Calculated properties

crystal  space group  method  E_form [eV/atom]  observed
RbH2PO2  Imm2, No. 44  hybrid DFT (HSE06)  -1.4  -
Tl2Cu2ZrSe4  C2/m  DFT (r2SCAN)  -0.8  -
Li2Th3Si3H  P-62m, No. 189  DFT (r2SCAN)  -0.5  -
Lu3H2Br4  P-3m1, No. 164  r²SCAN+rVV10  -1.5  -
Rb2ZnH4  Pnma, No. 62  DFT (r2SCAN)  -0.3  -
NaInSnTe4  I-4, No. 82  DFT (PBEsol)  -0.3  -
BaAuSi3  I4mm, No. 107  DFT (r2SCAN)  -0.4  -
LiMgIn4  P4/mmm, No. 123  DFT (PBE)  -0.1  -
SrBr2  P-3m1, No. 164  DFT (r2SCAN)  -2.4  SrBr2 (α, P4/n): formation enthalpy = -718 kJ/mol (298 K)
TaH2  P63mc, No. 186  DFT (r2SCAN)  -0.1  -
Rb2ZrO3  Cmcm, No. 63  DFT (r2SCAN)  -2.7  -
NaAsTe2  P21, No. 4  r²SCAN+rVV10  -0.4  -
K2TiOF4  P4/mmm, No. 123  DFT (r2SCAN)  -3.4  -
Ge2As2Te2Se3  P-3m1  vdW-DF-cx  -0.1  -
MgPd2Sn2  P3m1, No. 156  DFT (r2SCAN)  -0.5  -
NbSbO4  C2/c, No. 15  DFT (r2SCAN)  -2.3  -